Simulation summary

Calculations on a near-interface C_Si defect in SiO<sub>2</sub>/4H-SiC(1-100) (a-SiO<sub>2</sub> side, 0.3 Å from interface 1, local coordination 1 C + 3 O) with TASK (remark: one site in one model; a metastable level in HSE06; includes a wider rearrangement of the stack; involves a charge that breaks a bond of the interface's own; the same calculation in HSE06 missed its lab check) yield a (-1/-2) charge transition level above the VBM of 4H-SiC of 2.04 eV.